With rSCAN, we obtain for B2 MoW (space group Pm-3m) (remark: doubtful: it includes the strain energy of another functional's geometry) an E − E(Ama2) of -93.88 meV per atom.
With r2SCAN meta-GGA, we obtain for alpha-cristobalite SiO2 (space group P41212) an E − E(Ama2) of -0.170 meV per atom.